[r2SCAN on HSE06 geometries] diamond cubic Si (Fd-3m, cubic), point defect Ag(Si), defect charge -2, electron spin 1/2, point symmetry ~C1: net spin on all the Ag atoms = 0.16 electrons, net spin on all the Si atoms = 0.84 electrons